First-principles data

Crystal, Space group, Case, Theory, Result
BiSb3Se2Te4, -, free-standing 2D crystal, DFT-PBEsol, computed largest gap near E_F 0.624 eV; computed HOMO-LUMO gap 0.624 eV
Mg5ZnO6, C2/m, "F substituting for O (next to 5 Mg and 1 Zn), 1 in 12", DFT-PBE, computed largest gap near E_F 2.796 eV; computed HOMO-LUMO gap 0.000 eV
HfSSe, -, "neutral Se vacancy in a sheet, 36-atom cell", DFT-HSE06, computed largest gap near E_F 1.498 eV; maximum atom-resolved spin moment 0.000 μ_B
Pb3ZrTi2O9, P4mm, "neutral O vacancy (site 4 of 6), 30-atom cell", DFT (LDA), computed largest gap near E_F 1.115 eV; computed HOMO-LUMO gap 0.063 eV